crystal  symmetry  case  theory  volume [Å³ per atom]
ZrCu2As2  P-3m1  -  PBEsol  16.7
NbVHf2N4  P3m1  -  r²SCAN  10.6
LuSbI6  C2  (001) in-plane biaxial strain of +2%  rVV10  42.7
WVNbTi  F-43m  -  r²SCAN+D3(BJ)  15.6